1. InTiF4 (space group P21): r2SCAN+U (remark: the magnetic order is undecided) magnetic moment 0.2 μ_B/atom
2. CuSi₂ (space group Pmma, No. 51): r²SCAN magnetic moment 0.0 μ_B/atom
3. CoIrO₃ (space group P6₃/mmc, No. 194): r2SCAN+U (remark: the magnetic order is undecided) magnetic moment 0.0 μ_B/atom
4. Ba₂InPaO₆ (space group I4/m, No. 87): r2SCANh magnetic moment 0.0 μ_B/atom
5. Cr₄Si₃ (space group P2/m, No. 10): r²SCAN (remark: the magnetic order is undecided) magnetic moment 0.0 μ_B/atom
6. Y₂VO₅ (space group P2₁2₁2₁, No. 19): r2SCAN+U (remark: the magnetic order is undecided) magnetic moment 0.1 μ_B/atom
7. Ba₃La₂V₅O₁₅ (space group P4/mmm, No. 123): r²SCAN (remark: the magnetic order is undecided) magnetic moment 0.0 μ_B/atom
8. Tl₃GaSb₄ (space group Cm, No. 8): r2SCAN+rVV10 magnetic moment 0.0 μ_B/atom
9. ZrTiVO₆ (space group Ama2, No. 40): r2SCAN+U magnetic moment 0.0 μ_B/atom
10. PtInS₄ (space group C2/m, No. 12): r2SCAN+rVV10 magnetic moment 0.0 μ_B/atom
11. Hf2Co2Al (space group P4/mbm): r²SCAN magnetic moment 0.0 μ_B/atom
12. UCo2B (space group Cmcm): r²SCAN magnetic moment 0.2 μ_B/atom